Calculated properties

With HSE, we obtain for CuHg<sub>2</sub>GaS<sub>4</sub> (space group I-4, #82) a theoretical smallest direct band-gap energy E<sub>g</sub>,dir of 0.98 eV.